## Ba$_{4}$HgMgP$_{4}$ [Cm]
DD-RSH-CAM with spin-orbit coupling results
theoretical energy band gap: 1.35 eV